Calculations on diffusion of rhenium along the Σ3 (112)[1-10] symmetrical tilt grain boundary in body-centered cubic tungsten with RPBE (remark: the same calculation in r2SCAN missed its lab check) yield a segregation energy from the W lattice interior, most stable bulk site as reference (negative = stable segregation) of -0.25 eV.